Computed values

CaMgPt6O8 [Pm-3], +3% biaxial strain in the (110) plane by MACE-MPA-0 (machine-learned potential) => strain energy per atom 14.91 meV/atom, average of the two in-plane principal stresses (tension taken as positive) 5.982 GPa